AlBN2, 2D sheet; PBE+D4; electron affinity 1.96 eV
HT-LiCoO2, H(i)^{0} center, under +2% of biaxial strain in the (0001) plane, 28-atom cell; PBE; maximum atomic displacement in the host lattice 0.405 Å